CaCoCu2O4 (P4/mmm, #123) | HSE06 (remark: doubtful: the cells may be in different spin or electronic states, so their differences needn't come from the stated change) | magnetic moment per atom 0.62 μB/atom
Sr4CoCuAg2N2 (I4/mmm, #139) | optB88-vdW+SOC | magnetic moment per atom 0.12 μB/atom
FeBi2 (I4/mcm, #140) | PBEsol | magnetic moment per atom 0.77 μB/atom
D022-Mn3Ga, +1% strain applied along the [001] axis | PBEsol | magnetic moment per atom 0.41 μB/atom; vs experiment: unstrained Mn3Ga (D022, I4/mmm): saturation moment per atom 0.26 μB
Sc3CoIn2 (P4/mmm, #123) | r2SCAN | magnetic moment per atom 0.10 μB/atom
VTe2 (P-6m2, #187), at the lattice parameters of MoTe2 | LDA | magnetic moment per atom 0.30 μB/atom
stannite-type CuMn2InSe4, biaxially strained by -0.75% in the (001) plane | HSE06 | magnetic moment per atom 0.00 μB/atom
CeScSi (I4/mmm, #139) | PBEsol | magnetic moment per atom 0.34 μB/atom
PbCoCu2O4 (P4/mmm, #123) | r2SCAN | magnetic moment per atom 0.28 μB/atom
CoRuF6 (R-3, #148), at 3 GPa | r²SCAN+rVV10 | magnetic moment per atom 0.62 μB/atom
MnNi2 (Fd-3m, #227) | PBEsol (remark: not the ground state) | magnetic moment per atom 1.63 μB/atom
HfCrSi2C4 (P3m1, #156) | HISS | magnetic moment per atom 0.25 μB/atom
MnNiIrSn (Pmmm, #47) | MS-B86bl | magnetic moment per atom 1.09 μB/atom
Ni6AgSb (P-6m2, #187), at the lattice parameters of Ni6InSb | r2SCAN | magnetic moment per atom 0.31 μB/atom
Ti2Au3 (C2/m, #12) | HSE06 | magnetic moment per atom 0.63 μB/atom
Co6ZnGaPb4 (P6/mmm) | r2SCAN (remark: doubtful: the cell isn't fully relaxed) | magnetic moment per atom 0.79 μB/atom
ordered FeSn0.5Ge0.5 (Fm-3m, #225), at the lattice parameters of Fe2AlGe | r2SCAN | magnetic moment per atom 0.00 μB/atom
K2CrO2 (P-3m1, #164) | BLYP | magnetic moment per atom 0.60 μB/atom
CrGaNb2O8 (C2/m, #12) | B3PW91 | magnetic moment per atom 0.25 μB/atom
VFe3 (Pm-3m, #221), -0.5% strain applied along the [111] axis | r2SCAN (remark: doubtful) | magnetic moment per atom 1.20 μB/atom
CrIr3 (Pm-3m, #221) | vdW-DF2 | magnetic moment per atom 0.34 μB/atom
Cd3Pt6CoNi2 (C2/m, #12) | HSE06 | magnetic moment per atom 0.45 μB/atom
Mn2FeSi (F-43m, #216) | PBEsol (remark: not the ground state; doubtful) | magnetic moment per atom 0.51 μB/atom
EuSi2 (P6/mmm, #191) | PBEsol (remark: not the ground state) | magnetic moment per atom 2.27 μB/atom